Calculated properties

compound, space group, case, theory, hole eff. mass (directional harmonic avg.) [m0]
LaLuAl2O6, Pmma, under biaxial strain of -1.2% in the (010) plane, PBE+D3(BJ), 1.459